Simulation summary

Calculations on gaseous SnF(OH) (name: fluoro(hydroxo)tin) with ωB97X-D3(BJ) yield a Sn-F internuclear distance of 1.952 angstrom, a Sn-O internuclear distance of 1.961 angstrom and a F–Sn–O angle of 94 deg. Calculations on gaseous SnF3(NH2) (name: amidotrifluorotin) with ωB97X-D3(BJ) yield a distance from central Sn to ligand F of 1.896 angstrom, a Sn-N internuclear distance of 1.975 angstrom, a narrowest F–Sn–F angle of 105 deg, a largest angle subtended at Sn by two F atoms of 109 deg, a smallest angle between Sn–F and Sn–N bonds at the same Sn atom of 112 deg and a largest angle subtended at Sn by F and N of 114 deg. Calculations on gaseous SnF(NH2) (name: amidofluorotin) with ωB97X-D3(BJ) yield a Sn-F internuclear distance of 1.953 angstrom, a Sn-N internuclear distance of 1.998 angstrom and a F–Sn–N angle of 92 deg. With ωB97X-D3(BJ), we obtain for gaseous SnF2⁻ (doublet, anion of: tin difluoride) a distance from central Sn to ligand F of 2.020 angstrom and a F–Sn–F angle of 95 deg.